DFT results

GdY2Zn6Al6 (Fmmm)
functional: PBEsol+SOC
N(E) within ~0.4 eV of E$_{F}$: 0.376 states/eV per atom
largest local spin magnetic moment μ$_{spin}$: 6.782 μ_B
maximum magnitude of the site-projected orbital moment: 0.060 μ_B

Au$_{4}$Ag$_{7}$ (P$\bar{6}$m2), Pt$_{Au}$ defect (11-fold site), 1 in 16
functional: optB88-vdW
N(E) within ~0.4 eV of E$_{F}$: 0.284 states/eV per atom

ZnMn$_{2}$Te$_{4}$ (I4$_{1}$/amd), Cd$_{Zn}$ defect, 1 in 4
functional: DFT (PBEsol)
N(E) within ~0.4 eV of E$_{F}$: 0.675 states/eV per atom
spin polarization P close to the Fermi level: -1.76 %
M$_{tot}$ per cell: 30.05 μ_B
largest local spin magnetic moment μ$_{spin}$: 3.707 μ_B

Au$_{4}$In$_{2}$Sb (P2$_{1}$/m), neutral In$_{i}$ defect, 28-atom cell
functional: DFT (PBEsol)
N(E) within ~0.4 eV of E$_{F}$: 0.384 states/eV per atom